DFT-r2SCAN gives Sr8In2Ga (space group #12) a main component Vzz of the EFG tensor at In of -7.93 ×10²¹ V/m², an asymmetry parameter of the electric field gradient at In of 0.71, a magnitude of e²qQ/h at the In site of 148 MHz, a position of the highest-frequency peak in the indium NQR spectrum of 23.6 MHz, a main component Vzz of the EFG tensor at Ga of 2.79 ×10²¹ V/m² and an asymmetry parameter of the electric field gradient at Ga of 0.04.
r2SCAN+rVV10 gives Cs2SrCu2I6 (space group #12) a main component Vzz of the EFG tensor at Cs of -1.77 ×10²¹ V/m², an asymmetry parameter of the electric field gradient at Cs of 0.95, a magnitude of e²qQ/h at the Cs site of 0.147 MHz, a position of the highest-frequency peak in the cesium NQR spectrum of 0.028 MHz, a main component Vzz of the EFG tensor at Sr of -1.44 ×10²¹ V/m² and an asymmetry parameter of the electric field gradient at Sr of 0.72.
r2SCAN+rVV10 predicts that La3AuSnSe7 (space group #173) has a main component Vzz of the EFG tensor at La of 6.63 ×10²¹ V/m², an asymmetry parameter of the electric field gradient at La of 0.99, a magnitude of e²qQ/h at the La site of 33.0 MHz, a position of the highest-frequency peak in the lanthanum NQR spectrum of 6.33 MHz, a main component Vzz of the EFG tensor at Sn of -3.24 ×10²¹ V/m² and an asymmetry parameter of the electric field gradient at Sn of 0.00.
DFT-r2SCAN predicts that RuSn2 (space group #140) has a main component Vzz of the EFG tensor at Ru of -1.83 ×10²¹ V/m², an asymmetry parameter of the electric field gradient at Ru of 0.00, a magnitude of e²qQ/h at the Ru site of 20.4 MHz, a position of the highest-frequency peak in the ruthenium NQR spectrum of 6.11 MHz, a main component Vzz of the EFG tensor at Sn of -11.9 ×10²¹ V/m² and an asymmetry parameter of the electric field gradient at Sn of 0.30.